[hybrid DFT (HSE06)] ordered Hf0.5Zr0.5O2 (Cmmm, orthorhombic), Rh substitutional on Hf (RhHf): nearest-neighbour Rh–O distance, charge state +1 = 1.94 Å, Rh displacement from the ideal lattice site, charge state +1 = 0.00 Å, nearest-neighbour Rh–O distance, charge state 0 = 1.99 Å, Rh displacement from the ideal lattice site, charge state 0 = 0.00 Å, nearest-neighbour Rh–O distance, charge state -1 = 2.06 Å, Rh displacement from the ideal lattice site, charge state -1 = 0.00 Å